Computed values

We ran r²SCAN on rhombohedral La2CuAg in R3m and found that its DOS within ~0.2 eV of E_F is 1.276 states/eV per atom and its average band velocity magnitude at E_F is 1.872 10⁵ m/s.
We ran vdW-DF2 on cubic RhNiAs in F-43m and found that its DOS within ~0.2 eV of E_F is 0.625 states/eV per atom and its average band velocity magnitude at E_F is 4.069 10⁵ m/s.
We ran OFR2 on antiperovskite Sc3InN in Pm-3m and found that its DOS within ~0.2 eV of E_F is 0.476 states/eV per atom.
When NbTaC in P21/m is calculated with optB88-vdW, the DOS within ~0.2 eV of E_F is 0.309 states/eV per atom.
We ran PBEsol on tetragonal SrHg3Ga in I4mm (at the lattice parameters of SrZn3Ga) and found that its DOS within ~0.2 eV of E_F is 0.361 states/eV per atom.
We ran PBEsol on orthorhombic Sr2AgZn in Amm2 and found that its DOS within ~0.2 eV of E_F is 0.643 states/eV per atom, its average band velocity magnitude at E_F is 4.303 10⁵ m/s, its VRH shear modulus G is 13.28 GPa, its isotropic Young's modulus in the Voigt–Reuss–Hill (VRH) scheme is 34.58 GPa, its Hill-averaged Poisson ratio is 0.302 and its v_L (polycrystal) is 3.129 km/s.
We ran PBEsol on trigonal V5WC3 in P3m1 (at the lattice parameters of Nb5WC3) (remark: doubtful: a control may not isolate what it is meant to, or may not be quite as described) and found that its DOS within ~0.2 eV of E_F is 0.778 states/eV per atom.
When tetragonal SrCuIn2Ge in I4mm is calculated with rev-vdW-DF2, the DOS within ~0.2 eV of E_F is 0.253 states/eV per atom.
When cubic ZrSi in Fm-3m is calculated with WC, the DOS within ~0.2 eV of E_F is 0.255 states/eV per atom and the average band velocity magnitude at E_F is 4.372 10⁵ m/s.
When orthorhombic TiNbWCu in Pmmm is calculated with r²SCAN, the DOS within ~0.2 eV of E_F is 0.834 states/eV per atom, the average band velocity magnitude at E_F is 3.753 10⁵ m/s, the Drude plasma energy ħω_p averaged over directions is 5.106 eV and the direction-averaged ρλ is 8.599 10⁻¹⁶ Ω m².
When Zn3SeC3 in P-6m2 is calculated with vdW-DF3-opt2, the DOS within ~0.2 eV of E_F is 0.362 states/eV per atom.
When tetragonal Ir2PdGa3 in P4/mmm is calculated with SCAN, the DOS within ~0.2 eV of E_F is 0.212 states/eV per atom.
When orthorhombic Ti2PdSi2 in Immm is calculated with PBEsol, the DOS within ~0.2 eV of E_F is 0.732 states/eV per atom, the VRH shear modulus G is 93.12 GPa, the isotropic Young's modulus in the Voigt–Reuss–Hill (VRH) scheme is 235.6 GPa, the Hill-averaged Poisson ratio is 0.265, the v_L (polycrystal) is 7.060 km/s and the transverse wave speed c_T in a polycrystalline solid is 3.993 km/s.
We ran r²SCAN on tetragonal SrYGa in P4/nmm and found that its DOS within ~0.2 eV of E_F is 0.309 states/eV per atom.
When trigonal AgAuIn2 in P-3m1 is calculated with PBEsol, the DOS within ~0.2 eV of E_F is 0.411 states/eV per atom, the average band velocity magnitude at E_F is 10.34 10⁵ m/s, the c11 is 74.91 GPa, the c12 is 80.47 GPa, the c13 is 66.18 GPa and the c33 is 121.0 GPa.
When cubic V6GaSb in Pm-3 (at the lattice parameters of V6SnSb) is calculated with HSEsol+SOC, the DOS within ~0.2 eV of E_F is 0.952 states/eV per atom.